{"formula": "Ba2CeBe2As4", "sg": "C2/m", "xc": "r2SCAN+rVV10", "average volume of barium atoms by Bader partitioning [Å^3]": 27.8, "average volume of cerium atoms by Bader partitioning [Å^3]": 19.8, "average volume of beryllium atoms by Bader partitioning [Å^3]": 3.3, "average volume of arsenic atoms by Bader partitioning [Å^3]": 34.9}
{"formula": "BiUVO6", "sg": "P-31c", "xc": "r2SCAN+U", "energy above the ground-state hull [meV/atom]": 108, "density ρ [g/cm³]": 7.85}
{"formula": "Mg3Au4Ga2", "sg": "C2/m", "xc": "r2SCAN", "absorptive part of the interband relative permittivity at 0.5 eV": 75, "absorptive part of the interband relative permittivity at 0.75 eV": 54, "absorptive part of the interband relative permittivity at 1 eV": 46, "absorptive part of the interband relative permittivity at 1.25 eV": 32, "absorptive part of the interband relative permittivity at 1.5 eV": 26, "absorptive part of the interband relative permittivity at 2 eV": 18}
{"formula": "LaCoSn2Bi", "sg": "P4/mmm", "xc": "r2SCAN+rVV10", "bismuth 6p density of states at the Fermi energy per eV per bismuth atom": 0.22}
{"formula": "Na4Pd3PaO8", "sg": "C2/m", "xc": "r2SCAN", "DOS(EF) (with SOC) [per eV per atom]": 0.07}
{"formula": "SrZrTaIr2", "sg": "I-4m2", "xc": "r2SCAN", "unscreened Drude plasma frequency ħω_p [eV]": 3.13, "lowest plasmon energy [eV]": 13.57, "solar-weighted absorptance of an optically thick sample [%]": 52, "VLT (10 nm film) [%]": 36, "width of the energy range where the principal components of Re ε differ in sign [eV]": 0.00, "average interband dielectric loss factor ε″ over the 800–2500 nm band": 27}
{"formula": "Ba2Fe2As4O11", "sg": "I4/mcm", "xc": "r2SCAN+U", "per-atom electron population of the occupied Ba(5p) states": 5.9, "mean energy of the filled barium 5p states measured from the valence band edge [eV]": -10.70, "per-atom electron population of the occupied Fe(3d) states": 5.7, "mean energy of the filled iron 3d states measured from the valence band edge [eV]": -5.36, "per-atom electron population of the occupied As(4s) states": 1.3, "mean energy of the filled arsenic 4s states measured from the valence band edge [eV]": -6.91}
{"formula": "ScCrIr4Ga2", "sg": "P4/mmm", "xc": "r2SCAN", "average volume of scandium atoms by Bader partitioning [Å^3]": 9.0, "average volume of chromium atoms by Bader partitioning [Å^3]": 8.9, "average volume of iridium atoms by Bader partitioning [Å^3]": 19.0, "average volume of gallium atoms by Bader partitioning [Å^3]": 10.8}
{"formula": "Cs2IrO2Cl4", "sg": "I4/mmm", "xc": "r2SCAN+rVV10", "me* (∥ ab) [m_e]": 10, "effective electron mass in the c direction [m_e]": 13}
{"formula": "La2Rh4AlSi3", "sg": "P-4m2", "xc": "r2SCAN", "Fermi-level density of states [per eV per atom]": 0.70}
{"formula": "SmCoB5O10", "sg": "P21/c", "xc": "r2SCAN+U shifted to the HSE06 gap", "index of refraction at 13° to the a-axis for a wavelength of 589 nm": 1.75, "RI at 589 nm (along b)": 1.78, "refractive index at 54° from [001] at a wavelength of 589 nm": 1.79}
{"formula": "Ca2Pd2Ga", "sg": "C2/c", "xc": "r2SCAN", "EFG tensor eigenvalue Vzz for Ca [×10²¹ V/m²]": 2.50, "asymmetry parameter of the electric field gradient at Ca": 0.88, "magnitude of CQ(Ca) [MHz]": 2.46, "maximum calcium nuclear quadrupole resonance (NQR) frequency [MHz]": 0.484, "EFG tensor eigenvalue Vzz for Ga [×10²¹ V/m²]": -4.09, "asymmetry parameter of the electric field gradient at Ga": 0.27}